Calculations on AgSn2Br5 [#15] with DFT-r2SCAN yield an average nearest-neighbor distance at the 8-coordinate Sn site of 3.311 angstrom.